Calculated properties

chlorine substituted for nitrogen in a stack of orthorhombic Hf<sub>0.5</sub>Zr<sub>0.5</sub>O<sub>2</sub> sandwiched between TiN(111) electrodes with 5.6 extra oxygen atoms per square nanometer, at a depth of 0.9 Å into the electrode from interface 1, bonded to 6 Ti, 6.3×10¹³ cm⁻² by LAK (remark: one site in one model) → Q<sub>Bader</sub>(Cl) -0.92 e